orthorhombic Sb2S3, hole transport by HSE06 + SOC → (S²σ/τ)_max at room temperature 8.7 ×10¹⁰ W/(m K² s), (S²σ/τ)_max at T = 600 K 22 ×10¹⁰ W/(m K² s), (S²σ/τ)_max at T = 900 K 37 ×10¹⁰ W/(m K² s)
monoclinic GeSeS (P21/c), hole transport by HSE06 + SOC → (S²σ/τ)_max at room temperature 25 ×10¹⁰ W/(m K² s), (S²σ/τ)_max at T = 600 K 40 ×10¹⁰ W/(m K² s), (S²σ/τ)_max at T = 900 K 45 ×10¹⁰ W/(m K² s)
orthorhombic BaAg2SiSe4 (I222), hole transport by HSE06 + SOC → (S²σ/τ)_max at room temperature 2.5 ×10¹⁰ W/(m K² s), (S²σ/τ)_max at T = 600 K 6.9 ×10¹⁰ W/(m K² s), (S²σ/τ)_max at T = 900 K 12 ×10¹⁰ W/(m K² s)
tetragonal platinum lead silicide (Pt5PbSi) (P4/mmm), CB electrons by r2SCAN + SOC (remark: The undoped crystal's own electrons and holes change the coefficient by 10 μV/K or more up to 10²¹ per cm³ at 300 K, up to 10²¹ at 600 K and up to 10²¹ at 900 K, and the second set's often at heavier doping and lower temperature too. Those values hang on the overlap, and on giving electrons and holes the same relaxation time. HSE06 gives these bands no gap) → (S²σ/τ)_max at room temperature 0.27 ×10¹⁰ W/(m K² s), (S²σ/τ)_max at T = 600 K 1.7 ×10¹⁰ W/(m K² s), (S²σ/τ)_max at T = 900 K 5.3 ×10¹⁰ W/(m K² s)
low-cristobalite AlPO4, hole transport by HSE06 + SOC → (S²σ/τ)_max at room temperature 12 ×10¹⁰ W/(m K² s), (S²σ/τ)_max at T = 600 K 27 ×10¹⁰ W/(m K² s), (S²σ/τ)_max at T = 900 K 31 ×10¹⁰ W/(m K² s)
rhombohedral barium strontium chromium oxide (BaSrCr2O8) (R-3), CB electrons by HSE06 + SOC (remark: The electrons are so heavy that they may hop rather than move in bands, which the calculation assumes) → (S²σ/τ)_max at room temperature 13 ×10¹⁰ W/(m K² s), (S²σ/τ)_max at T = 600 K 12 ×10¹⁰ W/(m K² s), (S²σ/τ)_max at T = 900 K 10 ×10¹⁰ W/(m K² s)
Bi2OSe2 (P4/nmm), electrons by r2SCAN + SOC (remark: The undoped crystal's own electrons and holes change the coefficient by 10 μV/K or more up to 10¹⁹ per cm³ at 600 K and up to 10¹⁹ at 900 K, and the second set's often at heavier doping and lower temperature too. Those values hang on the gap, and on giving electrons and holes the same relaxation time. r2SCAN usually makes a gap too narrow. HSE06 gives these bands a gap of 0.48 eV) → (S²σ/τ)_max at room temperature 14 ×10¹⁰ W/(m K² s), (S²σ/τ)_max at T = 600 K 26 ×10¹⁰ W/(m K² s), (S²σ/τ)_max at T = 900 K 47 ×10¹⁰ W/(m K² s)
tetragonal Al2GeTe (I-42d), CB electrons by r2SCAN + SOC → (S²σ/τ)_max at room temperature 9.5 ×10¹⁰ W/(m K² s), (S²σ/τ)_max at T = 600 K 27 ×10¹⁰ W/(m K² s), (S²σ/τ)_max at T = 900 K 58 ×10¹⁰ W/(m K² s)
orthorhombic hafnium platinum germanide (HfPtGe) (Pnma), hole transport by r2SCAN + SOC (remark: The undoped crystal's own electrons and holes change the coefficient by 10 μV/K or more up to 10²⁰ per cm³ at 300 K, up to 10²¹ at 600 K and up to 10²¹ at 900 K, and the second set's often at heavier doping and lower temperature too. Those values, of which some even have their sign reversed, hang on the overlap, and on giving electrons and holes the same relaxation time. HSE06 gives these bands no gap) → (S²σ/τ)_max at room temperature 13 ×10¹⁰ W/(m K² s), (S²σ/τ)_max at T = 600 K 20 ×10¹⁰ W/(m K² s), (S²σ/τ)_max at T = 900 K 17 ×10¹⁰ W/(m K² s)
Ba2BiTaO6 (R-3), holes by HSE06 + SOC → (S²σ/τ)_max at room temperature 10 ×10¹⁰ W/(m K² s), (S²σ/τ)_max at T = 600 K 29 ×10¹⁰ W/(m K² s), (S²σ/τ)_max at T = 900 K 53 ×10¹⁰ W/(m K² s)
hexagonal BaTiSi3O9 (P-6c2), CB electrons by r2SCAN + SOC (remark: The electrons are so heavy that they may hop rather than move in bands, which the calculation assumes) → (S²σ/τ)_max at room temperature 23 ×10¹⁰ W/(m K² s), (S²σ/τ)_max at T = 600 K 22 ×10¹⁰ W/(m K² s), (S²σ/τ)_max at T = 900 K 19 ×10¹⁰ W/(m K² s)
trigonal indium gallium tin fluoride (InGaSnF6) (P3m1), CB electrons by r2SCAN + SOC → maximum power factor per unit relaxation time (PF/τ) for Seebeck magnitudes ≥ 100 μV/K at room temperature 4.6 ×10¹⁰ W/(m K² s), maximum power factor per unit relaxation time (PF/τ) for Seebeck magnitudes ≥ 100 μV/K at 600 K 19 ×10¹⁰ W/(m K² s)
tetragonal silver cadmium tin sulfide (Ag2CdSnS4) (I-42m), CB electrons by HSE06 + SOC → (S²σ/τ)_max at room temperature 1.6 ×10¹⁰ W/(m K² s), (S²σ/τ)_max at T = 600 K 4.4 ×10¹⁰ W/(m K² s), (S²σ/τ)_max at T = 900 K 7.9 ×10¹⁰ W/(m K² s)
orthorhombic Cu2MgSiSe2S2 (Fmm2), CB electrons by r2SCAN + SOC → maximum power factor per unit relaxation time (PF/τ) for Seebeck magnitudes ≥ 100 μV/K at room temperature 1.9 ×10¹⁰ W/(m K² s), maximum power factor per unit relaxation time (PF/τ) for Seebeck magnitudes ≥ 100 μV/K at 600 K 5.8 ×10¹⁰ W/(m K² s)
Zn3(AsO4)2 (P21/c), holes by r2SCAN + SOC → (S²σ/τ)_max at room temperature 7.1 ×10¹⁰ W/(m K² s), (S²σ/τ)_max at T = 600 K 11 ×10¹⁰ W/(m K² s), (S²σ/τ)_max at T = 900 K 12 ×10¹⁰ W/(m K² s)
tetragonal ordered CdTe0.5Se0.5 (P-4m2), hole transport by r2SCAN + SOC (remark: The undoped crystal's own electrons and holes change the coefficient by 10 μV/K or more up to 10¹⁸ per cm³ at 900 K, and the second set's often at heavier doping and lower temperature too. Those values hang on the gap, and on giving electrons and holes the same relaxation time. r2SCAN usually makes a gap too narrow. HSE06 gives these bands a gap of 1.11 eV) → maximum power factor per unit relaxation time (PF/τ) for Seebeck magnitudes ≥ 100 μV/K at room temperature 5.8 ×10¹⁰ W/(m K² s)